GaNi₂Mg, (110)-cut slab, about 8 Å thick, with In for the outermost Ga; mBEEF (remark: doubtful); N(E) within ~0.2 eV of E_F 0.459 states/eV per atom
Y3Cu4Zn2 (space group C2/m), (010) surface, 8.5 Å film; HSE06; workfunction 3.42 eV
tetragonal Al₆Ni₃CuPt₆ (space group I4mm); PET-OMat-S (machine-learned potential); cell volume per atom 14.1 Å³/atom
Mg11CrSi12O36 (space group Imm2); HSE06; a 8.039 Å; b 13.33 Å; c lattice constant 9.116 Å
UAu2Al2 (space group Cmme); MACE-MPA-0 (machine-learned potential) (remark: not the ground state); cell volume per atom 19.8 Å³/atom
PdSi3P2 (space group P1), In substituting for Si (site 6 of 6), 1 in 18; PBEsol; substitution energy E_sub 1.14 eV
rhombohedral Sc₂N (space group R3̄m), (112̄0) slab, 6.4 Å film; HSE06; N(E) within ~0.2 eV of E_F 0.820 states/eV per atom
tetragonal Ni₉Pt₂Co (space group P4/mmm), Mn on the Pt site (Mn_Pt), 1 in 8; PBEsol; substitution energy E_sub 0.10 eV
triclinic IrLi₂I₃Br₃ (space group P1); r2SCAN+D3(BJ); heat of formation -1.01 eV per atom
Pt3Zn2 (space group P4/mmm); r2SCAN; N(E) within ~0.2 eV of E_F 0.427 states/eV per atom
monoclinic In₄AsSb₃ (space group C2/m); LDA (remark: doubtful: it includes the strain energy of another functional's geometry); heat of formation -0.02 eV per atom
YCo2Ga2 (space group P4/nmm), (100) surface, 8.1 Å film; MACE-MPA-0 (machine-learned potential); surface energy 1.30 J m-2